HSE predicts that the complex formed by a F substitutional on O and a H interstitial in bixbyite yttria (charge -1, spin 1/2, about C1 symmetry, nucleus: Y with 5 O at 2.20 to 2.34 Å and 1 F at 2.35 Å, with the most spin) (remark: hardly checked against measurements for such a metal; the orbital term is left out, and may be large; the isotropic part lacks core polarization) has a ⁸⁹Y principal hyperfine coupling constant (smallest in magnitude) of -51.0 MHz, a ⁸⁹Y HFC principal value (middle in magnitude) of -51.3 MHz and a ⁸⁹Y hyperfine A-tensor eigenvalue of largest magnitude of -59.1 MHz.